| Formula | Case | Method | Remark | Result |
|---|---|---|---|---|
| gaseous Ba(OH)2 | name: dihydroxobarium | B2GP-PLYP-D3(BJ)//ωB97X-D3(BJ) | not checked against measurements; an electronic state is unsure | ionisation energy (vertical) 9.32 eV |
| gaseous NbF3 | name: niobium trifluoride | PBE0-D3(BJ)//ωB97X-D3(BJ) | not checked against measurements; a ground state's spin is unsure | ionisation energy (vertical) 8.80 eV; adiabatic ionisation potential (AIP) 8.33 eV; EA (vertical) 0.88 eV; adiabatic electron affinity (AEA) 0.92 eV; E(neutral) − E(anion) at the anion's equilibrium geometry 1.02 eV |
| gaseous Sc(SH)2 | name: bis(sulfanyl)scandium | CCSD(T)//ωB97X-D3(BJ) | not checked against measurements | ionisation energy (vertical) 7.11 eV; adiabatic ionisation potential (AIP) 6.71 eV; EA (vertical) 1.53 eV; adiabatic electron affinity (AEA) 1.59 eV; E(neutral) − E(anion) at the anion's equilibrium geometry 1.60 eV |
| gaseous FeCpMe(CO) | name: carbonyl(cyclopentadienyl)(methyl)iron | r2SCAN-D4//ωB97X-D3(BJ) | not checked against measurements | ionisation energy (vertical) 7.41 eV; EA (vertical) 0.96 eV; adiabatic electron affinity (AEA) 1.27 eV; E(neutral) − E(anion) at the anion's equilibrium geometry 1.31 eV |
| gaseous Ga(CF3) | name: (trifluoromethyl)gallium | B2GP-PLYP-D3(BJ)//ωB97X-D3(BJ) | - | ionisation energy (vertical) 9.17 eV |
| gaseous SnCl3(StBu) | name: (tert-butanethiolato)trichlorotin | ωB97M-V//ωB97X-D3(BJ) | not checked against measurements | ionisation energy (vertical) 9.55 eV; adiabatic ionisation potential (AIP) 9.11 eV; EA (vertical) 0.76 eV; adiabatic electron affinity (AEA) 2.02 eV; E(neutral) − E(anion) at the anion's equilibrium geometry 3.35 eV |
| gaseous AlCl(OSiMe3) | name: chloro(trimethylsiloxo)aluminium | B2GP-PLYP-D3(BJ)//ωB97X-D3(BJ) | not checked against measurements | ionisation energy (vertical) 8.39 eV; adiabatic IE with rearrangement upon ionization 6.80 eV; EA (vertical) 1.41 eV; adiabatic electron affinity (AEA) 1.97 eV; E(neutral) − E(anion) at the anion's equilibrium geometry 2.54 eV |
| gaseous V(OMe) | name: methoxovanadium | B2GP-PLYP-D3(BJ)//ωB97X-D3(BJ) | not checked against measurements | ionisation energy (vertical) 6.61 eV; adiabatic ionisation potential (AIP) 6.34 eV; EA (vertical) 0.62 eV; adiabatic electron affinity (AEA) 0.67 eV; E(neutral) − E(anion) at the anion's equilibrium geometry 0.71 eV |